Relaxed structures from a DFT study of an adlayer of atomic H on Rh(100)

They can include metastable forms and reference structures, such as a clean host or a free molecule. Learned potentials proposed many of the starting structures, and made any amorphous part.

A slab (HRh80), relaxed in rev-vdW-DF2 with the first 48 atoms held:
81
Lattice="10.7803 0 0 0 10.7803 0 0 0 22.5" pbc="T T F"
Rh 0 0 6
Rh 2.695 0 6
Rh 5.39 0 6
Rh 8.085 0 6
Rh 0 2.695 6
Rh 2.695 2.695 6
Rh 5.39 2.695 6
Rh 8.085 2.695 6
Rh 0 5.39 6
Rh 2.695 5.39 6
Rh 5.39 5.39 6
Rh 8.085 5.39 6
Rh 0 8.085 6
Rh 2.695 8.085 6
Rh 5.39 8.085 6
Rh 8.085 8.085 6
Rh 1.347 1.347 7.906
Rh 4.043 1.347 7.906
Rh 6.738 1.347 7.906
Rh 9.433 1.347 7.906
Rh 1.347 4.043 7.906
Rh 4.043 4.043 7.906
Rh 6.738 4.043 7.906
Rh 9.433 4.043 7.906
Rh 1.347 6.738 7.906
Rh 4.043 6.738 7.906
Rh 6.738 6.738 7.906
Rh 9.433 6.738 7.906
Rh 1.347 9.433 7.906
Rh 4.043 9.433 7.906
Rh 6.738 9.433 7.906
Rh 9.433 9.433 7.906
Rh 0 0 9.811
Rh 2.695 0 9.811
Rh 5.39 0 9.811
Rh 8.085 0 9.811
Rh 0 2.695 9.811
Rh 2.695 2.695 9.811
Rh 5.39 2.695 9.811
Rh 8.085 2.695 9.811
Rh 0 5.39 9.811
Rh 2.695 5.39 9.811
Rh 5.39 5.39 9.811
Rh 8.085 5.39 9.811
Rh 0 8.085 9.811
Rh 2.695 8.085 9.811
Rh 5.39 8.085 9.811
Rh 8.085 8.085 9.811
Rh 4.042 1.342 11.733
Rh 9.433 1.348 11.735
Rh 1.351 1.351 11.739
Rh 6.734 1.35 11.738
Rh 1.342 4.043 11.733
Rh 4.042 4.043 11.71
Rh 6.743 4.043 11.732
Rh 9.432 4.043 11.736
Rh 1.351 6.734 11.739
Rh 4.042 6.743 11.733
Rh 6.734 6.735 11.738
Rh 9.433 6.737 11.735
Rh 1.348 9.433 11.735
Rh 4.042 9.433 11.736
Rh 6.737 9.433 11.735
Rh 9.433 9.433 11.732
Rh 0.001 0 13.557
Rh 8.086 0 13.557
Rh -0.001 2.694 13.557
Rh 2.698 2.697 13.57
Rh 5.391 2.696 13.57
Rh 8.088 2.694 13.557
Rh 2.697 5.39 13.571
Rh 5.39 5.388 13.571
Rh 8.087 5.391 13.557
Rh 10.779 5.391 13.557
Rh 0.001 8.085 13.557
Rh 2.695 8.087 13.557
Rh 5.393 8.087 13.557
Rh 8.086 8.085 13.556
Rh 2.695 10.779 13.557
Rh 5.393 10.779 13.557
H 4.043 4.047 14.213

A slab (HRh80), relaxed in rev-vdW-DF2 with the first 48 atoms held:
81
Lattice="10.7803 0 0 0 10.7803 0 0 0 22.5" pbc="T T F"
Rh 0 0 6
Rh 2.695 0 6
Rh 5.39 0 6
Rh 8.085 0 6
Rh 0 2.695 6
Rh 2.695 2.695 6
Rh 5.39 2.695 6
Rh 8.085 2.695 6
Rh 0 5.39 6
Rh 2.695 5.39 6
Rh 5.39 5.39 6
Rh 8.085 5.39 6
Rh 0 8.085 6
Rh 2.695 8.085 6
Rh 5.39 8.085 6
Rh 8.085 8.085 6
Rh 1.347 1.347 7.906
Rh 4.043 1.347 7.906
Rh 6.738 1.347 7.906
Rh 9.433 1.347 7.906
Rh 1.347 4.043 7.906
Rh 4.043 4.043 7.906
Rh 6.738 4.043 7.906
Rh 9.433 4.043 7.906
Rh 1.347 6.738 7.906
Rh 4.043 6.738 7.906
Rh 6.738 6.738 7.906
Rh 9.433 6.738 7.906
Rh 1.347 9.433 7.906
Rh 4.043 9.433 7.906
Rh 6.738 9.433 7.906
Rh 9.433 9.433 7.906
Rh 0 0 9.811
Rh 2.695 0 9.811
Rh 5.39 0 9.811
Rh 8.085 0 9.811
Rh 0 2.695 9.811
Rh 2.695 2.695 9.811
Rh 5.39 2.695 9.811
Rh 8.085 2.695 9.811
Rh 0 5.39 9.811
Rh 2.695 5.39 9.811
Rh 5.39 5.39 9.811
Rh 8.085 5.39 9.811
Rh 0 8.085 9.811
Rh 2.695 8.085 9.811
Rh 5.39 8.085 9.811
Rh 8.085 8.085 9.811
Rh 1.347 1.348 11.737
Rh 4.043 1.349 11.735
Rh 6.738 1.347 11.736
Rh 9.432 1.349 11.736
Rh 1.347 4.044 11.731
Rh 4.042 4.041 11.734
Rh 6.738 4.042 11.733
Rh 9.434 4.041 11.734
Rh 1.348 6.737 11.731
Rh 4.042 6.74 11.734
Rh 6.737 6.738 11.733
Rh 9.434 6.739 11.733
Rh 1.347 9.432 11.737
Rh 4.043 9.432 11.736
Rh 6.738 9.434 11.736
Rh 9.432 9.431 11.735
Rh 2.698 0.001 13.582
Rh 5.392 0 13.558
Rh 8.084 0 13.557
Rh 10.776 -0.001 13.582
Rh 2.7 2.706 13.557
Rh 5.392 2.695 13.558
Rh 8.084 2.695 13.558
Rh 10.776 2.707 13.557
Rh 0 5.39 13.556
Rh 2.695 5.39 13.556
Rh 5.389 5.39 13.557
Rh 8.086 5.39 13.557
Rh 2.699 8.074 13.557
Rh 5.392 8.085 13.558
Rh 8.084 8.085 13.558
Rh 10.776 8.073 13.557
H 1.35 0 14.715

A slab (HRh80), relaxed in rev-vdW-DF2 with the first 48 atoms held:
81
Lattice="10.7803 0 0 0 10.7803 0 0 0 22.5" pbc="T T F"
Rh 0 0 6
Rh 2.695 0 6
Rh 5.39 0 6
Rh 8.085 0 6
Rh 0 2.695 6
Rh 2.695 2.695 6
Rh 5.39 2.695 6
Rh 8.085 2.695 6
Rh 0 5.39 6
Rh 2.695 5.39 6
Rh 5.39 5.39 6
Rh 8.085 5.39 6
Rh 0 8.085 6
Rh 2.695 8.085 6
Rh 5.39 8.085 6
Rh 8.085 8.085 6
Rh 1.347 1.347 7.906
Rh 4.043 1.347 7.906
Rh 6.738 1.347 7.906
Rh 9.433 1.347 7.906
Rh 1.347 4.043 7.906
Rh 4.043 4.043 7.906
Rh 6.738 4.043 7.906
Rh 9.433 4.043 7.906
Rh 1.347 6.738 7.906
Rh 4.043 6.738 7.906
Rh 6.738 6.738 7.906
Rh 9.433 6.738 7.906
Rh 1.347 9.433 7.906
Rh 4.043 9.433 7.906
Rh 6.738 9.433 7.906
Rh 9.433 9.433 7.906
Rh 0 0 9.811
Rh 2.695 0 9.811
Rh 5.39 0 9.811
Rh 8.085 0 9.811
Rh 0 2.695 9.811
Rh 2.695 2.695 9.811
Rh 5.39 2.695 9.811
Rh 8.085 2.695 9.811
Rh 0 5.39 9.811
Rh 2.695 5.39 9.811
Rh 5.39 5.39 9.811
Rh 8.085 5.39 9.811
Rh 0 8.085 9.811
Rh 2.695 8.085 9.811
Rh 5.39 8.085 9.811
Rh 8.085 8.085 9.811
Rh 1.348 1.349 11.733
Rh 4.043 1.347 11.731
Rh 6.737 1.349 11.733
Rh 9.433 1.347 11.733
Rh 1.347 4.041 11.735
Rh 4.043 4.042 11.737
Rh 6.738 4.041 11.735
Rh 9.433 4.043 11.737
Rh 1.347 6.738 11.736
Rh 4.043 6.738 11.737
Rh 6.738 6.738 11.736
Rh 9.433 6.736 11.737
Rh 1.349 9.431 11.734
Rh 4.043 9.434 11.731
Rh 6.737 9.431 11.734
Rh 9.433 9.432 11.733
Rh 0.001 0 13.557
Rh 2.695 0.001 13.556
Rh 5.39 0.001 13.556
Rh 8.084 0 13.557
Rh -0.001 2.694 13.558
Rh 2.691 2.684 13.557
Rh 5.394 2.684 13.557
Rh 8.086 2.694 13.558
Rh 2.69 5.391 13.582
Rh 5.395 5.391 13.582
Rh 8.086 5.389 13.557
Rh 10.779 5.389 13.557
Rh 2.691 8.096 13.557
Rh 5.394 8.096 13.557
Rh 8.087 8.085 13.557
Rh 10.779 8.085 13.557
H 4.042 5.415 14.713

A slab (HRh80), relaxed in rev-vdW-DF2 with the first 48 atoms held:
81
Lattice="10.7803 0 0 0 10.7803 0 0 0 22.5" pbc="T T F"
Rh 0 0 6
Rh 2.695 0 6
Rh 5.39 0 6
Rh 8.085 0 6
Rh 0 2.695 6
Rh 2.695 2.695 6
Rh 5.39 2.695 6
Rh 8.085 2.695 6
Rh 0 5.39 6
Rh 2.695 5.39 6
Rh 5.39 5.39 6
Rh 8.085 5.39 6
Rh 0 8.085 6
Rh 2.695 8.085 6
Rh 5.39 8.085 6
Rh 8.085 8.085 6
Rh 1.347 1.347 7.906
Rh 4.043 1.347 7.906
Rh 6.738 1.347 7.906
Rh 9.433 1.347 7.906
Rh 1.347 4.043 7.906
Rh 4.043 4.043 7.906
Rh 6.738 4.043 7.906
Rh 9.433 4.043 7.906
Rh 1.347 6.738 7.906
Rh 4.043 6.738 7.906
Rh 6.738 6.738 7.906
Rh 9.433 6.738 7.906
Rh 1.347 9.433 7.906
Rh 4.043 9.433 7.906
Rh 6.738 9.433 7.906
Rh 9.433 9.433 7.906
Rh 0 0 9.811
Rh 2.695 0 9.811
Rh 5.39 0 9.811
Rh 8.085 0 9.811
Rh 0 2.695 9.811
Rh 2.695 2.695 9.811
Rh 5.39 2.695 9.811
Rh 8.085 2.695 9.811
Rh 0 5.39 9.811
Rh 2.695 5.39 9.811
Rh 5.39 5.39 9.811
Rh 8.085 5.39 9.811
Rh 0 8.085 9.811
Rh 2.695 8.085 9.811
Rh 5.39 8.085 9.811
Rh 8.085 8.085 9.811
Rh 1.348 1.346 11.733
Rh 4.043 1.348 11.731
Rh 6.737 1.346 11.733
Rh 9.433 1.347 11.733
Rh 1.348 4.044 11.733
Rh 4.043 4.042 11.731
Rh 6.737 4.044 11.733
Rh 9.433 4.043 11.733
Rh 1.347 6.736 11.735
Rh 4.043 6.737 11.737
Rh 6.738 6.736 11.735
Rh 9.433 6.739 11.736
Rh 1.347 9.434 11.735
Rh 4.043 9.433 11.737
Rh 6.738 9.434 11.735
Rh 9.433 9.432 11.736
Rh 2.691 0.011 13.557
Rh 5.394 0.011 13.557
Rh 8.087 0 13.557
Rh 10.779 0 13.557
Rh 0.001 2.695 13.556
Rh 2.695 2.695 13.555
Rh 5.39 2.695 13.555
Rh 8.084 2.695 13.556
Rh 2.691 5.379 13.557
Rh 5.394 5.379 13.557
Rh 8.087 5.39 13.557
Rh 10.779 5.39 13.557
Rh -0.001 8.085 13.556
Rh 2.691 8.085 13.581
Rh 5.394 8.085 13.581
Rh 8.086 8.085 13.556
H 4.043 8.085 14.715

A slab (H3Rh80), relaxed in rev-vdW-DF2 with the first 48 atoms held:
83
Lattice="10.7803 0 0 0 10.7803 0 0 0 22.5" pbc="T T F"
Rh 0 0 6
Rh 2.695 0 6
Rh 5.39 0 6
Rh 8.085 0 6
Rh 0 2.695 6
Rh 2.695 2.695 6
Rh 5.39 2.695 6
Rh 8.085 2.695 6
Rh 0 5.39 6
Rh 2.695 5.39 6
Rh 5.39 5.39 6
Rh 8.085 5.39 6
Rh 0 8.085 6
Rh 2.695 8.085 6
Rh 5.39 8.085 6
Rh 8.085 8.085 6
Rh 1.347 1.347 7.906
Rh 4.043 1.347 7.906
Rh 6.738 1.347 7.906
Rh 9.433 1.347 7.906
Rh 1.347 4.043 7.906
Rh 4.043 4.043 7.906
Rh 6.738 4.043 7.906
Rh 9.433 4.043 7.906
Rh 1.347 6.738 7.906
Rh 4.043 6.738 7.906
Rh 6.738 6.738 7.906
Rh 9.433 6.738 7.906
Rh 1.347 9.433 7.906
Rh 4.043 9.433 7.906
Rh 6.738 9.433 7.906
Rh 9.433 9.433 7.906
Rh 0 0 9.811
Rh 2.695 0 9.811
Rh 5.39 0 9.811
Rh 8.085 0 9.811
Rh 0 2.695 9.811
Rh 2.695 2.695 9.811
Rh 5.39 2.695 9.811
Rh 8.085 2.695 9.811
Rh 0 5.39 9.811
Rh 2.695 5.39 9.811
Rh 5.39 5.39 9.811
Rh 8.085 5.39 9.811
Rh 0 8.085 9.811
Rh 2.695 8.085 9.811
Rh 5.39 8.085 9.811
Rh 8.085 8.085 9.811
Rh 1.347 1.344 11.732
Rh 4.043 1.346 11.729
Rh 6.738 1.345 11.73
Rh 9.432 1.346 11.729
Rh 1.347 4.046 11.732
Rh 4.043 4.044 11.729
Rh 6.738 4.045 11.73
Rh 9.432 4.044 11.729
Rh 1.347 6.736 11.738
Rh 4.042 6.737 11.74
Rh 6.738 6.736 11.74
Rh 9.434 6.737 11.74
Rh 1.347 9.434 11.738
Rh 4.042 9.433 11.74
Rh 6.738 9.434 11.739
Rh 9.434 9.433 11.74
Rh 0.004 0.011 13.558
Rh 2.691 0.011 13.558
Rh 5.389 0.022 13.556
Rh 8.086 0.022 13.556
Rh 0 2.695 13.554
Rh 2.695 2.695 13.554
Rh 5.391 2.695 13.553
Rh 8.085 2.695 13.553
Rh 0.004 5.379 13.558
Rh 2.691 5.378 13.558
Rh 5.389 5.368 13.556
Rh 8.086 5.368 13.556
Rh 0.005 8.085 13.581
Rh 2.69 8.085 13.582
Rh 5.388 8.085 13.606
Rh 8.087 8.085 13.605
H 4.04 8.085 14.73
H 6.738 8.087 14.74
H 9.435 8.086 14.729

A slab (H3Rh80), relaxed in rev-vdW-DF2 with the first 48 atoms held:
83
Lattice="10.7803 0 0 0 10.7803 0 0 0 22.5" pbc="T T F"
Rh 0 0 6
Rh 2.695 0 6
Rh 5.39 0 6
Rh 8.085 0 6
Rh 0 2.695 6
Rh 2.695 2.695 6
Rh 5.39 2.695 6
Rh 8.085 2.695 6
Rh 0 5.39 6
Rh 2.695 5.39 6
Rh 5.39 5.39 6
Rh 8.085 5.39 6
Rh 0 8.085 6
Rh 2.695 8.085 6
Rh 5.39 8.085 6
Rh 8.085 8.085 6
Rh 1.347 1.347 7.906
Rh 4.043 1.347 7.906
Rh 6.738 1.347 7.906
Rh 9.433 1.347 7.906
Rh 1.347 4.043 7.906
Rh 4.043 4.043 7.906
Rh 6.738 4.043 7.906
Rh 9.433 4.043 7.906
Rh 1.347 6.738 7.906
Rh 4.043 6.738 7.906
Rh 6.738 6.738 7.906
Rh 9.433 6.738 7.906
Rh 1.347 9.433 7.906
Rh 4.043 9.433 7.906
Rh 6.738 9.433 7.906
Rh 9.433 9.433 7.906
Rh 0 0 9.811
Rh 2.695 0 9.811
Rh 5.39 0 9.811
Rh 8.085 0 9.811
Rh 0 2.695 9.811
Rh 2.695 2.695 9.811
Rh 5.39 2.695 9.811
Rh 8.085 2.695 9.811
Rh 0 5.39 9.811
Rh 2.695 5.39 9.811
Rh 5.39 5.39 9.811
Rh 8.085 5.39 9.811
Rh 0 8.085 9.811
Rh 2.695 8.085 9.811
Rh 5.39 8.085 9.811
Rh 8.085 8.085 9.811
Rh 1.347 1.346 11.712
Rh 4.043 1.347 11.733
Rh 6.738 1.347 11.712
Rh 9.433 1.348 11.732
Rh 1.347 4.048 11.733
Rh 4.043 4.037 11.745
Rh 6.738 4.048 11.733
Rh 9.433 4.035 11.743
Rh 1.348 6.736 11.732
Rh 4.043 6.739 11.732
Rh 6.737 6.736 11.732
Rh 9.433 6.737 11.734
Rh 1.348 9.43 11.732
Rh 4.043 9.439 11.738
Rh 6.737 9.43 11.732
Rh 9.433 9.439 11.739
Rh 0 0.001 13.57
Rh 8.085 0.001 13.571
Rh 0.001 2.694 13.569
Rh 2.687 2.695 13.598
Rh 5.398 2.695 13.598
Rh 8.084 2.694 13.569
Rh 2.692 5.403 13.556
Rh 5.394 5.403 13.556
Rh 8.088 5.391 13.556
Rh 10.778 5.391 13.556
Rh 0 8.084 13.555
Rh 2.696 8.084 13.554
Rh 5.389 8.084 13.554
Rh 8.085 8.084 13.555
Rh 2.689 10.77 13.57
Rh 5.397 10.77 13.571
H 1.351 1.342 14.217
H 6.733 1.337 14.217
H 4.043 2.67 14.726

A slab (H3Rh80), relaxed in rev-vdW-DF2 with the first 48 atoms held:
83
Lattice="10.7803 0 0 0 10.7803 0 0 0 22.5" pbc="T T F"
Rh 0 0 6
Rh 2.695 0 6
Rh 5.39 0 6
Rh 8.085 0 6
Rh 0 2.695 6
Rh 2.695 2.695 6
Rh 5.39 2.695 6
Rh 8.085 2.695 6
Rh 0 5.39 6
Rh 2.695 5.39 6
Rh 5.39 5.39 6
Rh 8.085 5.39 6
Rh 0 8.085 6
Rh 2.695 8.085 6
Rh 5.39 8.085 6
Rh 8.085 8.085 6
Rh 1.347 1.347 7.906
Rh 4.043 1.347 7.906
Rh 6.738 1.347 7.906
Rh 9.433 1.347 7.906
Rh 1.347 4.043 7.906
Rh 4.043 4.043 7.906
Rh 6.738 4.043 7.906
Rh 9.433 4.043 7.906
Rh 1.347 6.738 7.906
Rh 4.043 6.738 7.906
Rh 6.738 6.738 7.906
Rh 9.433 6.738 7.906
Rh 1.347 9.433 7.906
Rh 4.043 9.433 7.906
Rh 6.738 9.433 7.906
Rh 9.433 9.433 7.906
Rh 0 0 9.811
Rh 2.695 0 9.811
Rh 5.39 0 9.811
Rh 8.085 0 9.811
Rh 0 2.695 9.811
Rh 2.695 2.695 9.811
Rh 5.39 2.695 9.811
Rh 8.085 2.695 9.811
Rh 0 5.39 9.811
Rh 2.695 5.39 9.811
Rh 5.39 5.39 9.811
Rh 8.085 5.39 9.811
Rh 0 8.085 9.811
Rh 2.695 8.085 9.811
Rh 5.39 8.085 9.811
Rh 8.085 8.085 9.811
Rh 1.345 1.346 11.729
Rh 4.044 1.348 11.728
Rh 6.737 1.345 11.737
Rh 9.434 1.348 11.735
Rh 1.345 4.044 11.729
Rh 4.044 4.042 11.728
Rh 6.737 4.045 11.737
Rh 9.434 4.043 11.735
Rh 1.346 6.736 11.732
Rh 4.044 6.738 11.733
Rh 6.737 6.737 11.738
Rh 9.433 6.738 11.739
Rh 1.346 9.435 11.732
Rh 4.044 9.433 11.733
Rh 6.737 9.434 11.738
Rh 9.433 9.433 11.739
Rh 0.016 0.006 13.557
Rh 2.696 0.001 13.554
Rh 8.082 0.004 13.58
Rh 0.023 2.695 13.554
Rh 2.694 2.695 13.552
Rh 5.368 2.695 13.555
Rh 8.084 2.695 13.605
Rh 0.016 5.384 13.557
Rh 2.696 5.389 13.554
Rh 5.377 5.396 13.557
Rh 8.082 5.386 13.58
Rh 0.003 8.085 13.582
Rh 2.696 8.085 13.555
Rh 5.388 8.085 13.557
Rh 8.081 8.085 13.58
Rh 5.377 10.775 13.557
H 8.087 1.352 14.732
H 8.087 4.038 14.732
H 9.435 8.085 14.714

A slab (H3Rh80), relaxed in rev-vdW-DF2 with the first 48 atoms held:
83
Lattice="10.7803 0 0 0 10.7803 0 0 0 22.5" pbc="T T F"
Rh 0 0 6
Rh 2.695 0 6
Rh 5.39 0 6
Rh 8.085 0 6
Rh 0 2.695 6
Rh 2.695 2.695 6
Rh 5.39 2.695 6
Rh 8.085 2.695 6
Rh 0 5.39 6
Rh 2.695 5.39 6
Rh 5.39 5.39 6
Rh 8.085 5.39 6
Rh 0 8.085 6
Rh 2.695 8.085 6
Rh 5.39 8.085 6
Rh 8.085 8.085 6
Rh 1.347 1.347 7.906
Rh 4.043 1.347 7.906
Rh 6.738 1.347 7.906
Rh 9.433 1.347 7.906
Rh 1.347 4.043 7.906
Rh 4.043 4.043 7.906
Rh 6.738 4.043 7.906
Rh 9.433 4.043 7.906
Rh 1.347 6.738 7.906
Rh 4.043 6.738 7.906
Rh 6.738 6.738 7.906
Rh 9.433 6.738 7.906
Rh 1.347 9.433 7.906
Rh 4.043 9.433 7.906
Rh 6.738 9.433 7.906
Rh 9.433 9.433 7.906
Rh 0 0 9.811
Rh 2.695 0 9.811
Rh 5.39 0 9.811
Rh 8.085 0 9.811
Rh 0 2.695 9.811
Rh 2.695 2.695 9.811
Rh 5.39 2.695 9.811
Rh 8.085 2.695 9.811
Rh 0 5.39 9.811
Rh 2.695 5.39 9.811
Rh 5.39 5.39 9.811
Rh 8.085 5.39 9.811
Rh 0 8.085 9.811
Rh 2.695 8.085 9.811
Rh 5.39 8.085 9.811
Rh 8.085 8.085 9.811
Rh 1.347 1.343 11.729
Rh 6.736 1.347 11.738
Rh 4.04 1.352 11.734
Rh 9.438 1.35 11.743
Rh 1.347 4.041 11.705
Rh 4.048 4.042 11.729
Rh 6.736 4.044 11.739
Rh 9.428 4.043 11.736
Rh 1.346 6.742 11.731
Rh 4.042 6.734 11.736
Rh 6.737 6.738 11.737
Rh 9.437 6.735 11.742
Rh 1.345 9.433 11.735
Rh 4.044 9.434 11.733
Rh 6.738 9.432 11.735
Rh 9.434 9.432 11.738
Rh 2.696 -0.001 13.554
Rh 0.025 2.697 13.568
Rh 2.695 2.696 13.567
Rh 5.37 2.694 13.555
Rh 8.084 2.694 13.607
Rh 0.012 5.392 13.572
Rh 2.694 5.387 13.57
Rh 5.38 5.397 13.557
Rh 8.084 5.396 13.582
Rh -0.001 8.086 13.558
Rh 2.697 8.086 13.556
Rh 5.39 8.085 13.557
Rh 8.085 8.085 13.556
Rh 0.01 10.774 13.558
Rh 5.379 10.775 13.557
Rh 8.085 10.776 13.582
H 1.36 4.078 14.216
H 8.085 1.343 14.729
H 8.081 4.046 14.728

A slab (H6Rh80), relaxed in rev-vdW-DF2 with the first 48 atoms held:
86
Lattice="10.7803 0 0 0 10.7803 0 0 0 22.5" pbc="T T F"
Rh 0 0 6
Rh 2.695 0 6
Rh 5.39 0 6
Rh 8.085 0 6
Rh 0 2.695 6
Rh 2.695 2.695 6
Rh 5.39 2.695 6
Rh 8.085 2.695 6
Rh 0 5.39 6
Rh 2.695 5.39 6
Rh 5.39 5.39 6
Rh 8.085 5.39 6
Rh 0 8.085 6
Rh 2.695 8.085 6
Rh 5.39 8.085 6
Rh 8.085 8.085 6
Rh 1.347 1.347 7.906
Rh 4.043 1.347 7.906
Rh 6.738 1.347 7.906
Rh 9.433 1.347 7.906
Rh 1.347 4.043 7.906
Rh 4.043 4.043 7.906
Rh 6.738 4.043 7.906
Rh 9.433 4.043 7.906
Rh 1.347 6.738 7.906
Rh 4.043 6.738 7.906
Rh 6.738 6.738 7.906
Rh 9.433 6.738 7.906
Rh 1.347 9.433 7.906
Rh 4.043 9.433 7.906
Rh 6.738 9.433 7.906
Rh 9.433 9.433 7.906
Rh 0 0 9.811
Rh 2.695 0 9.811
Rh 5.39 0 9.811
Rh 8.085 0 9.811
Rh 0 2.695 9.811
Rh 2.695 2.695 9.811
Rh 5.39 2.695 9.811
Rh 8.085 2.695 9.811
Rh 0 5.39 9.811
Rh 2.695 5.39 9.811
Rh 5.39 5.39 9.811
Rh 8.085 5.39 9.811
Rh 0 8.085 9.811
Rh 2.695 8.085 9.811
Rh 5.39 8.085 9.811
Rh 8.085 8.085 9.811
Rh 1.347 1.341 11.73
Rh 4.04 1.349 11.727
Rh 6.737 1.345 11.724
Rh 9.435 1.348 11.735
Rh 1.349 4.045 11.705
Rh 4.046 4.045 11.726
Rh 6.739 4.044 11.729
Rh 9.427 4.045 11.727
Rh 1.347 6.742 11.738
Rh 4.039 6.733 11.743
Rh 6.737 6.735 11.739
Rh 9.437 6.732 11.745
Rh 1.348 9.434 11.742
Rh 4.04 9.436 11.739
Rh 6.739 9.435 11.737
Rh 9.432 9.434 11.741
Rh 5.391 2.694 13.549
Rh 2.708 0.016 13.556
Rh 5.39 0.021 13.554
Rh 8.073 0.018 13.556
Rh 10.779 0.013 13.579
Rh 0 2.704 13.595
Rh 2.705 2.699 13.566
Rh 8.072 2.698 13.552
Rh 0.001 5.372 13.565
Rh 2.692 5.372 13.569
Rh 5.392 5.369 13.556
Rh 8.084 5.371 13.557
Rh -0.001 8.085 13.602
Rh 2.695 8.085 13.604
Rh 5.39 8.087 13.602
Rh 8.086 8.084 13.604
H 1.38 3.994 14.224
H 0.002 1.353 14.723
H 1.347 8.088 14.74
H 4.045 8.088 14.741
H 6.736 8.091 14.74
H 9.432 8.092 14.742

A slab (H6Rh80), relaxed in rev-vdW-DF2 with the first 48 atoms held:
86
Lattice="10.7803 0 0 0 10.7803 0 0 0 22.5" pbc="T T F"
Rh 0 0 6
Rh 2.695 0 6
Rh 5.39 0 6
Rh 8.085 0 6
Rh 0 2.695 6
Rh 2.695 2.695 6
Rh 5.39 2.695 6
Rh 8.085 2.695 6
Rh 0 5.39 6
Rh 2.695 5.39 6
Rh 5.39 5.39 6
Rh 8.085 5.39 6
Rh 0 8.085 6
Rh 2.695 8.085 6
Rh 5.39 8.085 6
Rh 8.085 8.085 6
Rh 1.347 1.347 7.906
Rh 4.043 1.347 7.906
Rh 6.738 1.347 7.906
Rh 9.433 1.347 7.906
Rh 1.347 4.043 7.906
Rh 4.043 4.043 7.906
Rh 6.738 4.043 7.906
Rh 9.433 4.043 7.906
Rh 1.347 6.738 7.906
Rh 4.043 6.738 7.906
Rh 6.738 6.738 7.906
Rh 9.433 6.738 7.906
Rh 1.347 9.433 7.906
Rh 4.043 9.433 7.906
Rh 6.738 9.433 7.906
Rh 9.433 9.433 7.906
Rh 0 0 9.811
Rh 2.695 0 9.811
Rh 5.39 0 9.811
Rh 8.085 0 9.811
Rh 0 2.695 9.811
Rh 2.695 2.695 9.811
Rh 5.39 2.695 9.811
Rh 8.085 2.695 9.811
Rh 0 5.39 9.811
Rh 2.695 5.39 9.811
Rh 5.39 5.39 9.811
Rh 8.085 5.39 9.811
Rh 0 8.085 9.811
Rh 2.695 8.085 9.811
Rh 5.39 8.085 9.811
Rh 8.085 8.085 9.811
Rh 1.346 1.344 11.727
Rh 4.044 1.346 11.73
Rh 6.736 1.344 11.729
Rh 9.435 1.345 11.728
Rh 1.348 4.046 11.725
Rh 4.042 4.045 11.726
Rh 6.738 4.046 11.731
Rh 9.433 4.044 11.731
Rh 1.346 6.733 11.738
Rh 4.045 6.737 11.735
Rh 6.736 6.735 11.741
Rh 9.433 6.737 11.739
Rh 1.349 9.436 11.737
Rh 4.043 9.432 11.734
Rh 6.737 9.436 11.74
Rh 9.432 9.434 11.738
Rh 0.009 2.691 13.55
Rh 2.691 0.01 13.554
Rh 5.394 0.008 13.555
Rh 8.087 0.02 13.556
Rh 10.778 0.021 13.556
Rh 2.688 2.694 13.575
Rh 5.383 2.692 13.575
Rh 8.087 2.687 13.574
Rh 0.01 5.372 13.556
Rh 2.691 5.38 13.553
Rh 5.381 5.384 13.555
Rh 8.087 5.373 13.58
Rh 0 8.087 13.603
Rh 2.695 8.085 13.601
Rh 5.392 8.087 13.603
Rh 8.085 8.088 13.601
H 4.036 2.699 14.712
H 8.079 4.029 14.718
H 1.35 8.085 14.739
H 4.041 8.084 14.738
H 6.737 8.081 14.74
H 9.433 8.082 14.74

A slab (H6Rh80), relaxed in rev-vdW-DF2 with the first 48 atoms held:
86
Lattice="10.7803 0 0 0 10.7803 0 0 0 22.5" pbc="T T F"
Rh 0 0 6
Rh 2.695 0 6
Rh 5.39 0 6
Rh 8.085 0 6
Rh 0 2.695 6
Rh 2.695 2.695 6
Rh 5.39 2.695 6
Rh 8.085 2.695 6
Rh 0 5.39 6
Rh 2.695 5.39 6
Rh 5.39 5.39 6
Rh 8.085 5.39 6
Rh 0 8.085 6
Rh 2.695 8.085 6
Rh 5.39 8.085 6
Rh 8.085 8.085 6
Rh 1.347 1.347 7.906
Rh 4.043 1.347 7.906
Rh 6.738 1.347 7.906
Rh 9.433 1.347 7.906
Rh 1.347 4.043 7.906
Rh 4.043 4.043 7.906
Rh 6.738 4.043 7.906
Rh 9.433 4.043 7.906
Rh 1.347 6.738 7.906
Rh 4.043 6.738 7.906
Rh 6.738 6.738 7.906
Rh 9.433 6.738 7.906
Rh 1.347 9.433 7.906
Rh 4.043 9.433 7.906
Rh 6.738 9.433 7.906
Rh 9.433 9.433 7.906
Rh 0 0 9.811
Rh 2.695 0 9.811
Rh 5.39 0 9.811
Rh 8.085 0 9.811
Rh 0 2.695 9.811
Rh 2.695 2.695 9.811
Rh 5.39 2.695 9.811
Rh 8.085 2.695 9.811
Rh 0 5.39 9.811
Rh 2.695 5.39 9.811
Rh 5.39 5.39 9.811
Rh 8.085 5.39 9.811
Rh 0 8.085 9.811
Rh 2.695 8.085 9.811
Rh 5.39 8.085 9.811
Rh 8.085 8.085 9.811
Rh 1.347 1.339 11.727
Rh 4.04 1.347 11.734
Rh 6.738 1.343 11.729
Rh 9.436 1.349 11.733
Rh 1.347 4.046 11.704
Rh 4.047 4.044 11.73
Rh 6.739 4.046 11.73
Rh 9.427 4.043 11.728
Rh 1.348 6.74 11.738
Rh 4.039 6.734 11.741
Rh 6.736 6.733 11.74
Rh 9.436 6.733 11.742
Rh 1.349 9.437 11.74
Rh 4.042 9.433 11.736
Rh 6.736 9.436 11.737
Rh 9.433 9.434 11.738
Rh 2.692 0.008 13.554
Rh 5.394 0.009 13.554
Rh 8.087 0.022 13.556
Rh 10.778 0.02 13.556
Rh -0.001 2.695 13.562
Rh 2.686 2.694 13.594
Rh 5.396 2.692 13.576
Rh 8.084 2.693 13.55
Rh 2.688 5.378 13.569
Rh 5.395 5.38 13.556
Rh 8.085 5.369 13.557
Rh 10.779 5.366 13.57
Rh -0.001 8.087 13.602
Rh 2.695 8.086 13.602
Rh 5.39 8.085 13.602
Rh 8.085 8.085 13.602
H 1.354 4.06 14.221
H 4.05 2.693 14.714
H 1.348 8.094 14.738
H 4.044 8.09 14.739
H 6.737 8.084 14.739
H 9.432 8.087 14.739
